First-principles data

According to LAK on r2SCAN geometries, an In atom (bonded to 6 O at 2.10 to 2.30 Å) in a-InGaZnO4 (low density, 5.53 g/cc) (defect-free, melt-quenched sample 4) (remark: such values missed their lab check, which had only other elements; a learned potential made the glass) has a C_Q(¹¹⁵In) of 202 MHz.